HSE06 predicts that a molecule of O₂ occupying an interstice in an amorphous oxide of Ga and Zn in the atomic ratio 5:1 (remark: a learned potential made the glass; not checked against measurements, and a related check on crystals missed) has a standard deviation among sites neighboring voids of the 0/-2 charge-state transition level of 0.11 eV, a standard deviation among sites neighboring voids of the 0/-1 charge-state transition level of 0.23 eV and a standard deviation among sites neighboring voids of the -1/-2 charge-state transition level of 0.15 eV.